First-principles data

| crystal | space group | system | theory | remark | result |
|---|---|---|---|---|---|
| non-crystalline In-Ga oxide of metal composition In:Ga = 3:1 | - | In atom (bonded to 6 O at 2.07 to 2.65 Å), pristine structure from quench run 1 | HSE06 on r2SCAN geometries | such values missed their lab check, which had only other elements; a learned potential made the glass | ¹¹⁵In nuclear quadrupole coupling constant (C_Q) -233 MHz |
| bare Mo(110) | - | reaction Hf(MeCp)2Me(OMe) → Hf(MeCp)2(OMe)* + Me* (Hf(MeCp)2Me(OMe) = methoxo(methyl)bis(methylcyclopentadienyl)hafnium), 1.12 nm² cell | RPBE//r2SCAN+rVV10 | not checked against measurements | adsorbed-product state energy with respect to the isolated reactants (with annealing of the surface) -0.06 eV |
| the gas-phase reaction Te(iBu)2 → TeH(iBu) + Me2C=CH2 | - | - | PBE0-D3(BJ) | not checked against measurements | ΔH(298 K) of reaction 87.6 kJ/mol; entropy of reaction, ΔS$_{rxn}$ (T = 298 K, P = 1 bar) 184 J/(mol K) |
| C$_{6}$H$_{6}$ adlayer on the Mo/N-terminated β-Mo$_{2}$N(001) surface | - | surface cell area 1.08 nm² | rev-vdW-DF2 | not checked against measurements; at best metastable in rev-vdW-DF2; a forced packing, past saturation | integral adsorption energy per adsorbate at 3.7 nm⁻² (negative if bound) -0.68 eV |
| amorphous SiO$_{2}$ (low density) | - | one Cl2 molecule | transition-state theory on PBE0-D3(BJ) on r2SCAN+rVV10 geometries | not checked against measurements; the glass is a bond-switching model; uncertain by an order of magnitude or more; a real film may be far more permeable | 5-cell median of log₁₀ permeability at 200 °C in the dilute limit, with permeability in mol·m/(m²·s·Pa) -14.6; 5-cell median of log₁₀ permeability at 400 °C in the dilute limit, with permeability in mol·m/(m²·s·Pa) -14.7; 5-cell median of log₁₀ permeability at 900 °C in the dilute limit, with permeability in mol·m/(m²·s·Pa) -14.6 |
| additional tungsten atom in the amorphous Ni$_{50}$Ta$_{50}$ matrix | - | relaxed from the largest voids, site-averaged | PBEsol on r2SCAN geometries | not checked against measurements; a learned potential made the glass | dissolution energy relative to bulk W 1.22 eV; formation energy of the saddle-point configuration of the lowest-barrier hop, with μ_W = E(bulk W) 2.67 eV |
| amorphous In-Ga-Zn oxide (In:Ga:Zn = 3:2:1) | - | In atom (bonded to 6 O; 2.29 Å from the defect) at an O vacancy holding one H (charge -1; as H on metal; the missing O was bonded to 2 In and 2 Ga; nearest metals In at 2.0 Å, In at 2.3 Å, Ga at 2.3 Å, Ga at 2.3 Å and In at 2.9 Å) | r²SCAN | such values missed their lab check, which had only other elements; a learned potential made the glass; it may ionize in a larger cell; metals trap two of the electrons, and in HSE06 such forms are almost never as stable as charge +1 | ¹¹⁵In nuclear quadrupole coupling constant (C_Q) 150 MHz; asymmetry parameter η of the electric field gradient tensor 0.78 |
| amorphous hydrogenated silicon carbonitride (a-SiCN:H) containing 39 at.% hydrogen (Si$_{36}$N$_{22}$C$_{28}$H$_{54}$ model) | - | reaction Si-CH3 + H2O → Si-OH + CH4 of one molecule with one Si-CH3 bond, molecule in place ahead of cleavage of one typical 1.87 Å bond, between the attacked Si center with 2 N and 2 C ligands and a leaving C connected to 3 H and 1 Si at 110, 111 and 113 degrees to that bond | r2SCAN+rVV10 | the glass is a bond-switching model | partial charge of the attacked silicon from Bader analysis 2.94 e; Bader charge of the leaving carbon -0.77 e; QTAIM charge of the molecule's O atom -1.28 e; net atomic charge of the transferred H from Bader analysis 0.62 e |
| isolated neutral K–Re atom pair | - | lowest-lying state found, measured from the free-atom dissociation limit | scalar-relativistic Hartree-Fock | not checked against measurements | V(r = 0.7 Å) 624.3 eV; V(r = 0.8 Å) 378.6 eV; V(r = 0.9 Å) 235.4 eV |
| Ga substituting for one Al atom at a depth of 4.1 Å in Al/Co-terminated CoAl(110) | - | - | rev-vdW-DF2 | this method missed its lab check on pure metals | substitutional impurity formation energy (μ_Ga set by gaseous GaH$_{3}$ minus 3/2 H$_{2}$, μ_Al by bulk solid Al) -0.85 eV |
| the aqueous cleavage of the Ge-O bond of GeH(GeH3)2-OH (a cluster model of germanium) by H3PO4 | - | 3 further explicit waters, etchant at 1 mol/L, associative path | ωB97M-V/SMD//B3LYP-D4 | this method missed its lab check | E$_{el}$(reactant complex) − E$_{el}$(separated reactants) -50.3 kJ/mol; E$_{elec}$ rel. to isolated reactants (INT, adduct) -48.3 kJ/mol; relative electronic energy of the product complex (separated reactants set to zero) -72.9 kJ/mol |
| gaseous Se(vinyl)Cl | - | name: chloro(vinyl)selenium | ωB97X-D3(BJ) | - | center–ligand internuclear distance R(Se–C) 1.887 angstrom; Se-Cl internuclear distance 2.147 angstrom; C–Se–Cl valence angle 100 deg |
| reaction Ni(CH2CHCH2)(Cp)* → Ni(cyclo[CCHCHCHCH])(CH2CHCH2)* + H* on Al/Ni-terminated NiAl(110) precovered with 3.2 I per nm² | - | surface cell area 0.94 nm² | RPBE//rev-vdW-DF2 | the layer rearranges into a higher form than its reference, and a lower one may exist | E$_{a}$ of the reverse step, with the products adsorbed apart as the reference 0.60 eV |
| wurtzite-type ZnO | - | (0001)-oriented film, +1% biaxial strain | r2SCAN+rVV10 | not checked against measurements | cell parameter a 3.258 angstrom; unit-cell dimension along the c axis 5.141 angstrom |
| rutile TiO2 | - | (101) film at +3% biaxial strain, space group P1, the ideal rutile cell's axes | r2SCAN+rVV10 | this method missed its lab check; r2SCAN+rVV10 missed a lab check of how strain shifts anatase's soft mode; undoped rutile TiO2 comes out much too soft | frequency of the a-polarised soft phonon 96 cm-1; frequency of the b-polarised soft phonon 85 cm-1; ω$_{soft}$ (E ∥ c) 96 cm-1; fraction of the a-axis ionic permittivity due to the soft mode 0.62; fractional soft-mode contribution to ε$_{ion}$ along b 0.18; relative contribution of the soft mode to the lattice dielectric constant along c 0.51 |
| gaseous Ni(PF3)2 | - | name: bis(trifluorophosphine)nickel | ωB97M-V//ωB97X-D3(BJ) | - | E(cation, optimized) − E(cation, neutral geometry) -0.94 eV; E(anion, optimized) − E(anion, neutral geometry) -0.27 eV |
| reaction [Zn(H$_{2}$O)$_{6}$]²⁺ + H$_{2}$PO$_{2}$⁻ ⇌ [Zn(H$_{2}$PO$_{2}$)(H$_{2}$O)$_{5}$]⁺ + H$_{2}$O in aqueous solution | - | ligand, in any protonation state: hypophosphite | ωB97M-V/SMD//B3LYP-D4 with 12 explicit outer waters plus a DLPNO-CCSD(T) correction found without them | the same calculation in ωB97M-V/SMD missed its lab check; the method's mean absolute error on like measurements is 2.3 log units | log10 of the association constant at 25 °C 1.8 |
| polar orthorhombic (Pca21) ZrO2 with Mn on 9.38% of the cation sites and compensating vacancies on 4.69% of the O sites | - | stress-free, one quasi-random Zr29Mn3O61 cell, single domain, axis 1 the long one and 3 along the polarization as counted from fluorite | DFT-LDA | not checked against measurements; a more distorted form of the stress-free polar phase is lower | piezoelectric coefficient e$_{33}$ -0.61 C/m²; piezoelectric coefficient e$_{31}$ 0.82 C/m²; piezoelectric coefficient e$_{32}$ -0.94 C/m²; piezoelectric coefficient e$_{15}$ 0.33 C/m²; piezoelectric coefficient e$_{24}$ 0.99 C/m² |
| amorphous form of InGaZnO$_{4}$ | - | O atom (bonded to 2 In and 1 Ga; 3.03 Å from the defect) at interstitial H (charge -1; as H on metal; nearest metals In at 1.7 Å, Ga at 2.4 Å, In at 2.6 Å, In at 3.1 Å and In at 3.2 Å) | LAK on r2SCAN geometries | such values missed their lab check; a learned potential made the glass; usually not the lowest form at this charge | ¹⁷O QCC (C_Q) 3.02 MHz |
| θ-tantalum nitride | P$\bar{6}$m2 | at the r2SCAN equilibrium geometry | HSE06 + Boltzmann transport with a constant mean free path | the same calculation in r2SCAN missed its lab check; its Fermi surface is small, so slight doping could change this greatly | Hall carrier density at 295 K from the absolute value of the average Hall coefficient 0.0564 ×10²² cm⁻³; μ$_{H}$/λ at 295 K (mean free path λ in nm) 3.71 cm2/V·s |
| Cu3Sn | P63/mmc | r2SCAN structure | GGA-PBEsol | - | mean Fermi velocity v$_{F}$ 10.4 ×10⁵ m/s |
| fragmentation of surface-bound Al(N(CH$_{3}$)$_{2}$)3Br into Al(N(CH$_{3}$)$_{2}$)2Br and N(CH$_{3}$)$_{2}$ adsorbates on the (111) face of Al$_{3}$Sc with a mixed aluminum–scandium top layer | - | - | r2SCAN+rVV10//rev-vdW-DF2 | this method puts whole depositions too far uphill | reaction energy for separately adsorbed reactants and products -0.07 eV |
| gaseous HfCpCl2 | - | name: dichloro(cyclopentadienyl)hafnium | B2GP-PLYP-D3(BJ)//ωB97X-D3(BJ) | not checked against measurements | vertical ionization potential 6.79 eV; adiabatic IP 6.71 eV; electron affinity at the fixed neutral geometry 0.67 eV |
| hafnon (hafnium silicate) | - | N$_{O}$, charge +2, spin 1/2, about C1 symmetry, nucleus: Hf with 8 O at 2.03 to 2.49 Å, 3.4 Å from the atom with the most spin | r2SCAN on HSE06 geometries | a lower, rearranged state exists | spin-up minus spin-down electron count in the atom's Voronoi cell 0.005 electrons |